O monovacancy near the interface of Al₂O₃-capped, In-terminated InAs(001), 0.4 Å into the amorphous Al2O3 from interface 1, the upper cation-terminated (001) face of InAs against Al2O3, total charge 0, reaction: the O vacancy + H2 → 2 H on its cations
functional: r²SCAN+rVV10
remark: one path at one site in one model; the H2 is bound to the site; an end point may not be fully relaxed; may include a change elsewhere in the stack; not checked against measurements
ETS − EFS: 0.90 eV

HfZrO₄ (Pc, #7), nearest-neighbor N_O–Sc_Hf pair, an ordered alloy, in its lowest form at each charge
functional: DFT-HSE06
remark: not checked against measurements
defect relaxation volume for q = 0: 4.2 Å³
slope of the defect formation energy versus biaxial strain in the (001) plane (tensile positive) for charge state 0: -23 meV/%
formation energy change per unit tensile strain under [100] uniaxial stress, defect charge 0: 54 meV/%

a-Ga-Zn-O (cation ratio Ga:Zn = 1:5), Ga atom (bonded to 4 O; 3.59 Å from the defect) at interstitial H (charge -1; as a hydroxyl; nearest metals Ga at 2.3 Å, Zn at 2.6 Å, Zn at 2.7 Å, Ga at 2.7 Å and Ga at 3.4 Å)
functional: DFT-r2SCAN
remark: such values missed their lab check; a learned potential made the glass; metals trap two of the electrons, and in HSE06 such forms are almost never as stable as charge +1
nuclear quadrupole coupling constant C_Q of ⁷¹Ga: -17.6 MHz
asymmetry parameter η of the electric field gradient tensor: 0.88

uncoated RuAl(110) substrate, ordered monolayer of the phosphonic acid C10H6F17O3P (R-PO(OH)2 → RPO3H* + ½ H2, R = 1H,1H,2H,2H-perfluorodecyl), 2.28 molecules per nm², 2 per cell
functional: optB88-vdW on rev-vdW-DF2 geometries
remark: not checked against measurements; r2SCAN+rVV10's magnetism here may be an artefact; noisy by about 0.05 eV
substrate work function before coating: 4.93 eV

CH₃C(CH₃)NCH(ads) → CH₃C(CH₂)NCH(ads) + H(ads) on NiSi(010) (Ni/Si termination, b < a < c)
functional: harmonic transition-state theory on RPBE//rev-vdW-DF2
base-10 logarithm of the forward reaction rate constant in s⁻¹ at 200 °C: 7.1
base-10 logarithm of the forward reaction rate constant in s⁻¹ at 300 °C: 8.2
base-10 logarithm of the forward reaction rate constant in s⁻¹ at 400 °C: 9.0
base-10 logarithm of the per-site reverse rate constant in s⁻¹ at 300 °C and unit coverages: 5.9

Mo(110) with no preadsorbed species, band of the bend of SiH bonded to three Mo (the lower in wavenumber of 2 such; one mode per cell) at the reacting site after the step SiH4 → SiH3* + H*, 1.1 nm² cell
functional: DFT-PBEsol
remark: such values missed their lab check in r2SCAN+rVV10; the product may have lower forms
band position (harmonic approximation): 486 cm^-1

fcc Cu Σ9 (114)[11̄0] symmetrical tilt grain boundary containing H, interstitial, 3.69 solute atoms per nm²
functional: r²SCAN + Landauer transport
remark: this method missed its lab check on pure metals' clean boundaries; a lower structure may exist; may not be converged
change in specific resistance relative to the clean grain boundary: 0.101 fΩ m²
RA: 0.219 fΩ m²
mean electron reflectance: 19.9 %
areal Landauer conductance: 0.9073 ×10¹⁵ S/m²

bare wurtzite ZnO(10-10), ligand transfer O* + GeF4 → O-GeF3* + F*, which hands F to a top Zn atom (originally bonded to 3 O), 1.34 nm² cell
functional: r²SCAN+rVV10
remark: not checked against measurements; a higher saddle may lie on the way; the saddle covers only a later part of the step
intrinsic activation energy (relative to the adsorbed reactant): 0.75 eV
transition-state energy vs. reactants at infinite separation: -1.83 eV

α-quartz SiO₂, nearest-neighbor C_O–C_Si pair, in its lowest form at each charge
functional: DFT-r2SCAN
remark: depends on the cell's size; not checked against measurements
pressure coefficient of ε(+1/0) − EV: 84 meV/GPa
d[EC − ε(+1/0)]/dP: 9 meV/GPa

tausonite (SrTiO₃), Sc_Sr defect
functional: DFT-r2SCAN
r_min(Sc–O), charge state q = +1: 2.09 Å
off-center distance of the Sc dopant, charge state +1: 0.74 Å

ceria (CeO2) (Fm-3m), Er on Ce's site, with the pure elements as reservoirs
functional: DFT-HSE06
remark: a hybrid suits this metal reservoir poorly; the guest's 4f shell is frozen; not checked against measurements
formation energy with the Fermi level at midgap: 2.08 eV
energetically most favorable charge state, Fermi level halfway between VBM and CBM: -1 e
defect formation energy ΔHD,q (q = +3, EF = EV): 0.12 eV
defect formation energy ΔHD,q (q = +2, EF = EV): 0.51 eV
defect formation energy ΔHD,q (q = +1, EF = EV): 1.56 eV
defect formation energy ΔHD,q (q = -1, EF = EV): 3.89 eV

the gas-phase dissociative electron attachment e⁻ + Nb(tBu)Cl4 → NbCl4⁻ + tBu
functional: ωB97M-V//ωB97X-D3(BJ)
remark: not checked against measurements
thermochemical threshold at 0 K: -1.58 eV

extra oxygen atom in an interstitial position near the SiO₂/SiC(11̄00) boundary (4H polytype), 0.0 Å into the 4H-SiC from interface 2, bonded to 2 Si at charge +1, bonded to 2 Si at charge -2
functional: HISS
remark: one site in one model; shallow levels aren't counted; the defect moves or rebonds away from this site
equilibrium defect charge at EF − EV = 0, referenced to the 4H-SiC valence band: 0.00 e
equilibrium charge state at EF = EC in 4H-SiC: -2 e

Si(110) surface with all other sites capped by H, band of the bend of SiH bonded to two Cl and Si (the higher in wavenumber of 2 such; one mode per cell) at the reacting site after the step SiH2Cl2(g) → SiHCl2* + H* (at two bonded surface atoms (bare Si and bare Si)), 1.3 nm² cell
functional: r²SCAN+rVV10
remark: not checked against measurements; the product may have lower forms
per-cell infrared absorption intensity for light polarized normal to the surface: 0.0 km/mol

association complex formed by SnH₂(CH₃)₂ and BH₃ in the gas phase before they exchange ligands to yield SnH₃(CH₃) and BH₂CH₃, singlet
functional: ωB97X-D3(BJ)
boron–carbon distance for the bond that the reaction forms: 3.44 Å
Mayer bond order of the new B–C bond made by the reaction: 0.00

ferroelectric orthorhombic HfO₂, nearest-neighbor C_O–Ta_Hf pair, in its lowest form at each charge
functional: DFT-HSE06
remark: not checked against measurements
defect relaxation volume in charge state -1 at EF = E_VBM: 3.0 Å³
relaxation volume ΔV_rel of the -1 charge state, Fermi energy at the conduction band edge: 1.6 Å³
dE_f/dε_∥ ((001) biaxial strain, tension positive, charge state -1, EF = E_VBM): -36 meV/%
∂E_form/∂ε for [100] uniaxial loading with free lateral relaxation, tensile strain positive, charge -1, Fermi energy at the VBM: -1 meV/%